First-principles data

When Sn-doped polar orthorhombic HfO2 (Pca2₁) with Sn on 3.12% of cation sites (unstressed, disorder represented by a single Hf31SnO64 quasirandom cell) is calculated with r²SCAN+rVV10, the Q_Bader(Sn), mean is 2.60 e, the Q_Bader(Hf), mean is 2.73 e and the Q_Bader(O), mean is -1.36 e.
We ran r²SCAN+rVV10 on ZrO2 in the monoclinic P21/c structure, Sn content 3.12% of cation sites, uncompensated oxygen-vacancy content 1.56% of oxygen sites (unstressed, disorder represented by a single Zr31SnO63 quasirandom cell) and found that its Q_Bader(Sn), mean is 1.49 e, its Q_Bader(Zr), mean is 2.68 e and its Q_Bader(O), mean is -1.34 e.
We ran r²SCAN+rVV10 on polar orthorhombic (Pca21) ZrO2 with Sn on 6.25% of the cation sites and uncompensated vacancies on 1.56% of the O sites (stress-free, one quasi-random Zr30Sn2O63 cell) and found that its Q_Bader(Sn), mean is 2.03 e, its Q_Bader(Zr), mean is 2.69 e and its Q_Bader(O), mean is -1.34 e.
We ran r²SCAN+rVV10 on tin-doped ZrO2, antipolar orthorhombic phase (Pbca), dopant concentration 12.5% of cation sites (unstressed, disorder represented by a single Zr28Sn4O64 quasirandom cell) and found that its Q_Bader(Sn), mean is 2.60 e, its Q_Bader(Zr), mean is 2.69 e and its Q_Bader(O), mean is -1.34 e.
When orthorhombic Pca2_1 HfO2 doped with Sn on 6.25% of the cation sites, with uncompensated vacancies on 3.12% of the O sites (unstressed, disorder represented by a single Hf30Sn2O62 quasirandom cell) is calculated with r²SCAN+rVV10, the Q_Bader(Sn), mean is 1.45 e, the Q_Bader(Hf), mean is 2.72 e and the Q_Bader(O), mean is -1.36 e.
When tin-doped HfO2, antipolar orthorhombic phase (Pbca), dopant concentration 18.8% of cation sites (unstressed, disorder represented by a single Hf26Sn6O64 quasirandom cell) is calculated with r²SCAN+rVV10, the Q_Bader(Sn), mean is 2.60 e, the Q_Bader(Hf), mean is 2.73 e and the Q_Bader(O), mean is -1.35 e.
We ran r²SCAN+rVV10 on tetragonal (P42/nmc) ZrO2 with Sn on 3.12% of the cation sites (stress-free, one quasi-random Zr31SnO64 cell) and found that its Q_Bader(Sn), mean is 2.58 e, its Q_Bader(Zr), mean is 2.70 e and its Q_Bader(O), mean is -1.35 e.
We ran r²SCAN+rVV10 on monoclinic (P21/c) HfO2 with Sn on 12.5% of the cation sites (stress-free, one quasi-random Hf28Sn4O64 cell) and found that its Q_Bader(Sn), mean is 2.61 e, its Q_Bader(Hf), mean is 2.73 e and its Q_Bader(O), mean is -1.35 e.